DFT results

According to r2SCAN meta-GGA, a Zn atom (bonded to 4 O; 3.75 Å from the defect) at interstitial H (charge +1; as a hydroxyl; nearest metals Ga at 2.4 Å, Ga at 2.6 Å, Ga at 2.8 Å, In at 3.1 Å and Zn at 3.1 Å) in amorphous In-Ga-Zn oxide (In:Ga:Zn = 2:1:1) (remark: not checked against measurements; a learned potential made the glass; without the cell's charged background, about 0.2 eV higher per unit of positive charge; with the core hole its sign may differ) has an initial-state Zn 1s core-level shift (CLS) from the mean Zn binding energy in the defect-free film of -0.25 eV and an initial-state contribution to the Zn 1s binding energy shift, referenced to the same atom with no defect present of -0.02 eV.

At the PBE0-D3(BJ)//ωB97X-D3(BJ) level, the gas-phase protolysis MoCp2Cl2 + HI → MoCpCl2I + CpH (remark: the same calculation in ωB97M-V missed its lab check on transition metals' reaction enthalpies) shows an enthalpy change of the reaction at 298 K of 24.5 kJ/mol.

According to ωB97M-V/C-PCM//B3LYP-D4, Ge–Si bond oxidation in GeH2F-SiH3 (SiGe model cluster) by aqueous HO2⁻ (stepwise oxidation mechanism, 3 additional explicit waters, etchant concentration 1 mol/L) (remark: this method missed its lab check; no saddle was found, so a constrained structure stands in for it) has a ΔG(separated reactants → Ge-Si cleavage TS3) at 25 °C of -18.9 kJ/mol.

According to HSE06 on r²SCAN geometries, Ta_Ti-doped cubic SrTiO3 (Pm-3m) at 6.25% Ti-site occupancy (1.0×10^21 cm^-3) (periodic dopants in charge state q = 0, undoped lattice parameters from r2SCAN, w/o SOC) (remark: not checked against measurements; forms that distort the whole host were lower) has an E_F − E_C (rigid-band approximation, undoped host at the same electron concentration) of 0.167 eV and a N(E_F) of the undoped host with rigid bands filled to the same electron concentration of 1.1e+22 per eV per cm³.

At the RPBE on r²SCAN+rVV10 geometries level, (0001)-oriented wurtzite Ga0.67Sc0.33N between short-circuited tantalum-terminated TaC(111) electrodes (monodomain ordered-alloy ferroelectric (zigzag minority-cation chains) 8 cation layers thick, B1 TaC constrained to its in-plane lattice, abrupt interfaces) (remark: not checked against measurements) shows an electric field across the film thickness (negative when opposing the polarisation) of -4.3 MV/cm.

At the r2SCAN meta-GGA level, an In atom (bonded to 3 O and 1 H; to 4 O without the defect; 1.88 Å from the defect) at an O vacancy holding one H (charge +1; as H on metal; the missing O was bonded to 2 In and 2 Zn; nearest metals Zn at 2.0 Å, In at 2.1 Å, In at 2.4 Å, Zn at 2.5 Å and Zn at 3.5 Å) in amorphous InGaZnO_x (In/Ga/Zn molar ratio 2/1/3) (remark: such values missed their lab check, which had only other elements; a learned potential made the glass) shows a nuclear quadrupole interaction constant C_Q(¹¹⁵In) of 238 MHz and a quadrupolar asymmetry parameter η_Q of 0.49.

According to r²SCAN-D4//ωB97X-D3(BJ), the gas-phase formation of Rh(PH2)F5 and HF from RhF6 and PH3 by protonolysis (remark: the same calculation in ωB97M-V missed its lab check on transition metals' reaction enthalpies; a species has a lower, rearranged form; a species is a high-lying quartet, not what would really form) has an enthalpy change of the reaction at 298 K of -108.5 kJ/mol.

At the HSE06 hybrid DFT level, carbon substituted for oxygen near the interface of amorphous Al2O3 with the (001) face of bixbyite In2O3 (distance from interface 1 into the amorphous Al2O3: 0.4 Å) (remark: one site in one model; the defect moves or rebonds away from this site; includes a wider rearrangement of the stack; this method missed its lab check) shows a +6/+4 transition level above the VBM of bixbyite In2O3 of 1.63 eV.

According to PBEsol on HSE06 geometries, Zn on Ga's site next to Zr on Ga's site in β-Ga2O3 in C2/m (charge +1, spin 1/2, on the Ga site with 4 O at a mean 1.84 Å and the Ga site with 6 O at a mean 2.00 Å, about C1 symmetry, nucleus: Zn with 4 O at 1.90 to 1.98 Å, part of the defect, 1.98 Å from the atom with the most spin) (remark: the isotropic part lacks core polarization) has an a_iso(⁶⁷Zn) of -10.2 MHz and an axial hyperfine parameter b(⁶⁷Zn) (where A∥ = a + 2b) of -2.07 MHz.

At the r2SCAN meta-GGA level, a Sr dopant on a Li site in ferroelectric LiNbO3 (remark: this charge state isn't settled) shows a nearest-neighbor Sr-O distance (charge state 0) of 2.26 Å and a Δr(Sr) from the lattice site, q = 0 of 0.45 Å.

At the rev-vdW-DF2 level, an ordered monolayer of the phosphonic acid C6H6F9O3P (R-PO(OH)2 → RPO3H* + ½ H2, R = 1H,1H,2H,2H-perfluorohexyl) on bare Cu(100) (3.16 molecules per nm², 1 per cell) (remark: not checked against measurements) shows a monolayer formation energy per molecule from the uncoated substrate and the vapor (negative values favorable) of -1.86 eV, an areal reaction energy ΔE/A (uncoated surface and gas as reference, ΔE < 0 favorable) of -5.9 eV/nm² and a work function of the bare surface of 4.81 eV.

At the r²SCAN with half a core hole level, an O atom (neighbours Ga at 1.85 Å (which has 4 O), Ga at 1.91 Å (4 O), In at 2.29 Å (5 O); 1.82 Å from the defect) at an O vacancy (charge +2; the missing O was bonded to 1 In, 2 Ga and 1 Zn; nearest metals Ga at 1.9 Å, Ga at 2.2 Å, Zn at 2.3 Å, In at 2.7 Å and Ga at 3.0 Å) in amorphous In-Ga-Zn oxide (In:Ga:Zn = 2:3:1) (1 eV broadening, energy scale calibrated to ZnO's measured peak) (remark: such values missed their lab check; a learned potential made the glass) shows an O K-edge NEXAFS peak position (5th of 5) of 546.3 eV.

At the ωB97X-D3(BJ) level, gaseous IrCp(NCMe) (name: (acetonitrile)(cyclopentadienyl)iridium) shows a Hirshfeld atomic charge of Ir of 0.12 e, a Hirshfeld fragment charge of Cp of 0.07 e and a net Hirshfeld charge on the acetonitrile (MeCN) ligand of -0.19 e.

According to r2SCAN meta-GGA, an excess sulfur atom in a-TiSi (in one cell, at the highest saddle of the easiest endless path, with nearby atoms Ti 2.16, Si 2.33, Ti 2.42, Si 2.43, Ti 2.45 Å away, without zero-point energy) (remark: not checked against measurements; a site's energy may be too low, if the glass itself settled; a most stable site has a host atom moved to another place, and a lower one may have been missed; for H in metallic glasses such barriers are mostly above the measured ones; a learned potential made the glass) has a diffusion activation energy of 2.76 eV.

According to DD-PBE0 on HSE06 geometries, a Ni dopant on a Si site in sinoite (Si2N2O) (charge 0, spin 2, about C1 symmetry, nucleus: Ni with 1 O at 1.77 Å and 3 N at 1.84 to 1.90 Å, part of the defect and with the most spin) (remark: transition-metal guests' couplings missed their lab check; much of the isotropic part may be the PAW potential's error; the orbital term is left out, and may be large) has an isotropic component of the nickel-61 hyperfine tensor of 53.3 MHz.

According to r2SCAN meta-GGA, the Si–B complex (Si_{Al}–B_{Al}) in w-AlN (charge +1, C1 symmetry, local vibrational mode: the 2nd highest of 4) (remark: may lie within the host's longitudinal optical band) has a fractional contribution of the defect's boron atom to the kinetic energy of the mode of 0.51, a normalized kinetic energy distribution (KED) weight in the mode for a neighboring N atom 1.55 Å away from the defect's B of 0.10, a fractional contribution to the mode's kinetic energy from the larger contributor of 2 nitrogen atoms 1.56 Å from the defect's boron of 0.08, a proportion of the vibrational mode's kinetic energy carried by an N neighbour 1.56 Å away from the B of the defect (lesser share of 2 such neighbours) of 0.04 and a tilt of the defect B atom's oscillation direction away from the c-axis of 27 °.